Simulation summary

Calculations on IrSiTe in #14 with AM05 yield a formation energy from the elements of -0.53 eV per atom. Calculations on Ni3PdIn4 in Im-3m with r2SCAN+rVV10 yield a formation energy from the elements of -0.23 eV per atom. Calculations on Al4Pt4TaV3 in #215 with r²SCAN yield a formation energy from the elements of -0.66 eV per atom. With r2SCAN+SOC, we obtain for C2InPTi4 in #187 a formation energy from the elements of -0.99 eV per atom. With r²SCAN, we obtain for Au2BrK3 in #123 a formation energy from the elements of -0.88 eV per atom. With GGA-PBEsol, we obtain for GaLu3Zn2 in #123 a formation energy from the elements of -0.42 eV per atom. With GGA-PBEsol, we obtain for BaMgSn in #129 a formation energy from the elements of -0.63 eV per atom. With r²SCAN, we obtain for Al4As2Bi3Ga in #119 a formation energy from the elements of -0.16 eV per atom. Calculations on In2Al3As2Sb3 in R3m with PET-OMat-S (machine-learned potential) yield a formation energy from the elements of -0.18 eV per atom. With r²SCAN, we obtain for Br6K2LuRb in #146 a formation energy from the elements of -2.15 eV per atom. With r²SCAN, we obtain for AuLuOS in #67 a formation energy from the elements of -2.08 eV per atom. With PBEsol+D3(BJ)-ATM, we obtain for Hf3SnS8 in P2 a formation energy from the elements of -1.31 eV per atom. Calculations on Ba2SrWO6 in Fm-3m with GGA-PBEsol yield a formation energy from the elements of -2.80 eV per atom. Calculations on Al4BPSb4 in #160 with optB88-vdW (remark: doubtful: it includes the strain energy of another functional's geometry) yield a formation energy from the elements of -0.09 eV per atom. With GGA-PBEsol, we obtain for Ca5Se4Te in #87 a formation energy from the elements of -1.95 eV per atom. With r²SCAN, we obtain for CdHg2Zn3S6 in Pmm2 a formation energy from the elements of -0.69 eV per atom.